Computed values

revPBE gives neutral Cu_i in α-Ge3N4 (supercell size: 28 atoms, chemical potential limit: N-rich) (remark: doubtful: it includes the strain energy of another functional's geometry) a formation energy of 3.26 eV. r2SCAN+rVV10 predicts that a neutral Ga-on-Sb antisite (next to 3 Ga and 1 In) in InGaSb2 [P1] (36-atom cell, from the pure elements) (remark: doubtful: it includes the strain energy of another functional's geometry) has a formation energy of 1.30 eV. r²SCAN gives neutral Bi_i in half-Heusler YNiBi (24-atom supercell, referenced to the pure elements) (remark: doubtful: it includes the strain energy of another functional's geometry) a formation energy of 5.85 eV. PBEsol gives a neutral La interstitial in La2O3 [P-3m1] (under -1% of biaxial strain in the (0001) plane, 30-atom cell, La-rich) a formation energy of 5.05 eV.